Computed values

Calculations on hexagonal InZr6Si in No. 187 with PET-OMAD-S (machine-learned potential) yield an elastic stiffness c44 of 47.38 GPa, a ν_VRH of 0.365, a speed of sound (longitudinal, polycrystalline) of 4.654 km/s, an isotropic aggregate V_S of 2.146 km/s and a Debye temperature from elastic constants of 263.2 K.

With SevenNet-l3i5 (machine-learned potential), we obtain for tetragonal Pd4MnY2As3 in No. 115 an elastic stiffness c44 of 7.29 GPa and a ν_VRH of 0.414.